With SCAN, we obtain for La2V2C3 (C2/m) a N(E) within ~0.2 eV of EF of 0.587 states/eV per atom.
Calculations on ordered Sn0.5Si2.5N4 (I-4) with PET-OMAD-S (machine-learned potential) yield a C44 of 152.6 GPa, a Poisson's ratio from the Hill-averaged bulk and shear moduli of 0.297, an estimated Vickers hardness (empirical correlation) of 16.39 GPa, a longitudinal acoustic velocity (polycrystalline average) of 9.451 km s⁻¹, a shear sound speed (polycrystalline) of 5.080 km s⁻¹ and a Debye temperature from elastic wave velocities of 772.0 K.
With optB88-vdW, we obtain for S (sulphur) (I4/mmm) (under an applied pressure of 1 GPa) a N(E) within ~0.2 eV of EF of 0.337 states/eV per atom and a Fermi velocity averaged over the Fermi surface of 8.517 10⁵ m/s.
With r²SCAN, we obtain for WCu6Al5 (Cmmm) a mass density of 7.357 g/cm^3, an average distance from each atom to its closest neighbor of 2.496 Å and an average of the 14 shortest interatomic distances from the W site of 2.755 Å.
With LAK, we obtain for ordered IrBiTe0.25S0.75 (R3) a conduction-band effective mass of 0.55 m_e.
Calculations on CsScTe2 (Ama2) with r²SCAN yield a theoretical minimum direct band gap of 1.913 eV.
Calculations on HfZr5N6 (P-62m) with SevenNet-0 (machine-learned potential) yield a volume of 13.4 Å³ per atom.
With rMS-RPBEl, we obtain for Au2Cu (Cmcm) (remark: doubtful: it includes the strain energy of another functional's geometry) an energy difference ΔE with respect to the I4/mmm ordered configuration of 12.64 meV atom⁻¹.
With r²SCAN, we obtain for Pd5Cu4Ge2Sb (P3m1) a N(E) within ~0.4 eV of EF of 0.321 states/eV per atom.
Calculations on Ga5ScN6 (Pmm2) with DFT-LDA yield a harmonic average of the effective mass of holes over crystal directions of 0.495 m_e.
With HISS, we obtain for C8H8BrNSe2 (P2_1) (under an applied pressure of 2 GPa) (remark: doubtful) a harmonic average of the effective mass of holes over crystal directions of 2.349 m_e.
Calculations on VS3 (P-1) ([100]–[010] shear strain: +4.5%) with rVV10 yield a magnetic moment of 0.00 Bohr magnetons per atom.
Calculations on MnTiVTe4 (Cm) with N12 (remark: not the ground state; doubtful: it includes the strain energy of another functional's geometry) yield an E_form of -0.38 eV per atom.
Calculations on PdAu2F5 (C2/m) (+2% uniaxial strain along [100]) with PBEsol+DMFT yield a largest persistent d-electron local moment in the paramagnet of 1.720 μB and a largest equal-time local magnetic moment of any d shell of 1.799 μB.
With GGA-PBEsol, we obtain for PtCuF6 (R-3) (under an applied pressure of 4 GPa) (remark: doubtful: the cells may be in different spin or electronic states, so their differences needn't come from the stated change) a N(E) within ~0.2 eV of EF of 0.660 states/eV per atom.
Calculations on InScN2 (P-3m1) with RPA@r2SCAN yield an E_form of -0.92 eV per atom.
Calculations on VMn3Se6 (R-3) (biaxial ε∥ = -0.8%, (0001) plane) with SevenNet-0 (machine-learned potential) yield a volume of 20.6 Å³ per atom.
With r²SCAN, we obtain for InMo (P4/nmm) a N(E) within ~0.2 eV of EF of 0.451 states/eV per atom.
Calculations on Mn3N2 (manganese(II) nitride) (I4/mmm) (biaxial ε∥ = +2%, (001) plane) with GGA-PBEsol (remark: not the ground state) yield a magnetic moment of 1.32 Bohr magnetons per atom.
Calculations on Rh2Co (C2/m) (uniaxially strained by +0.75% along [010]) with PBEsol+DMFT yield a theoretical VBM–CBM gap of 0.00 eV.
Calculations on HfZrIrCo (F-43m) with MACE-MPA-0 (machine-learned potential) (remark: not the ground state) yield a volume of 17.2 Å³ per atom.
Calculations on Fe6CoSi (P4/mmm) (+1.5% biaxial strain parallel to (110), zero out-of-plane strain) with r²SCAN yield a N(E) within ~0.2 eV of EF of 0.660 states/eV per atom, a spin polarisation near the Fermi level of -46.96 % and a maximum site-projected spin moment of 2.599 μB.
With B1WC, we obtain for Cu2SiS2Se (Imm2) (remark: doubtful) a theoretical VBM–CBM gap of 1.27 eV.
With DFT-LDA, we obtain for C8H6N2S6 (P2_1/c) a conduction-band effective mass of 0.75 m_e.
With rVV10, we obtain for Tl2Sc2Bi2S (I4/mmm) a volume of 30.5 Å³ per atom.
Calculations on DyPtSb (I-4m2) (uniaxially strained by +1% along [001]) with rMS-RPBEl yield a magnetic moment of 0.00 Bohr magnetons per atom.
Calculations on Cd2Mg5S7 (R3m) with r²SCAN yield a mass density of 2.892 g/cm^3, an average distance from each atom to its closest neighbor of 2.460 Å, a lattice parameter a of 4.055 Å, a lattice parameter c of 69.04 Å and an average of the 4 shortest interatomic distances from the Mg site of 2.458 Å.
Calculations on Sr2TiPtO6 (I4/m) with GGA-PBEsol yield a volume of 11.9 Å³ per atom.
With BEEF-vdW, we obtain for Y3Sc3Ga2N8 (R3m) a theoretical minimum direct band gap of 1.104 eV.
Calculations on SrLi2O2 (I4_1/amd) with GGA-PBEsol yield an E_form of -2.08 eV per atom.
Calculations on NaLaRuH6 (F-43m) with GGA-PBEsol yield a conduction-band effective mass of 0.69 m_e.
Calculations on 87R-silicon carbide (biaxial ε∥ = +2.4%, (11-20) plane) with PET-OMat-S+D3(BJ) (machine-learned potential) yield a strain energy of 19.53 meV atom⁻¹ and a mean in-plane stress (negative in compression) of 12.28 GPa.